Simulation summary

formula  space group  system  theory  remark  result
Rb₂MnF₅  P4/mmm  at the lattice parameters of Cs₂MnF₅  PBEsol  doubtful: the gap is so narrow that the bands may be inverted  hole mass (harmonic mean over directions) 1.622 m_e
Ca₂ZrSnO₆  Pmm2  -  HISS  doubtful  hole mass (harmonic mean over directions) 1.470 m_e
Y₂Si₂O₇  Fd3̄m  -  mTASK  -  hole mass (harmonic mean over directions) 1.558 m_e
Ga2Te2S3  C2/m  -  TASK  -  hole mass (harmonic mean over directions) 0.279 m_e
Sr₂In₂O₂S₃  C2/m  -  r2SCAN  doubtful  hole mass (harmonic mean over directions) 1.651 m_e
Ruddlesden–Popper Sr₃Ti₂O₇  I4/mmm  (110) plane strained biaxially by -3%  r2SCAN  -  hole mass (harmonic mean over directions) 1.403 m_e; energy relative to the unstrained cell 25.89 meV/atom; mean in-plane stress, positive in tension -10.93 GPa
LaAlGeN₂O₂  P3m1  -  PBEsol  -  hole mass (harmonic mean over directions) 1.390 m_e
Na3SbF6  R3  -  MS-PBEl  -  hole mass (harmonic mean over directions) 5.767 m_e
PdPtSn₂S₆  Cm  -  r²SCAN+rVV10  -  hole mass (harmonic mean over directions) 1.145 m_e
SrInCuS₂Se  Cmcm  -  r2SCAN  doubtful  hole mass (harmonic mean over directions) 1.182 m_e
CsRbCaFeH₆  P3m1  -  LDA  doubtful: the gap is so narrow that the bands may be inverted  hole mass (harmonic mean over directions) 5.576 m_e
Ba₄Hf₃Se₁₀  I4/mmm  -  r2SCAN  -  hole mass (harmonic mean over directions) 0.675 m_e
ZrSnSi2O8  I-4  +3% biaxial strain in the (001) plane, other dimensions held  MS-B86bl  doubtful  hole mass (harmonic mean over directions) 1.643 m_e
ZrFe₂Ge  Fm3̄m  -  mBJ  -  hole mass (harmonic mean over directions) 0.415 m_e
tetragonal SrMoO₄  -  pressure: 12 GPa  HSE06  doubtful  hole mass (harmonic mean over directions) 2.179 m_e
C₅FeO₅  C2/c  -  LDA  doubtful  hole mass (harmonic mean over directions) 5.434 m_e
SrTaH₇  P2₁/m  pressure: 12 GPa  r2SCAN  -  hole mass (harmonic mean over directions) 0.691 m_e
C₆H₈O₄  P1  pressure: 4 GPa  LDA  doubtful: the cell's symmetry or starting geometry may have kept it from a lower structure  hole mass (harmonic mean over directions) 4.075 m_e
α-N  Pa3̄  [110] axis strained by -3.6%, remaining dimensions unchanged  r²SCAN+D3(BJ)  doubtful  hole mass (harmonic mean over directions) 6.968 m_e
Ba₃ZnP₂O  P4/mmm  pressure: 3 GPa  r2SCAN  -  hole mass (harmonic mean over directions) 0.346 m_e
PtZr₂S₃Se₃  R3  -  EV93  -  hole mass (harmonic mean over directions) 0.514 m_e; median energy of the optical transitions 2.976 eV
C₆H₇NSe₃  P2₁/m  -  rVV10  doubtful  hole mass (harmonic mean over directions) 1.045 m_e
ordered MgMnS₁.₅Se₀.₅  Cm  -  r2SCAN  doubtful  hole mass (harmonic mean over directions) 0.976 m_e
C₆H₇NO₃  P2₁/m  -  r²SCAN+rVV10  doubtful  hole mass (harmonic mean over directions) 2.488 m_e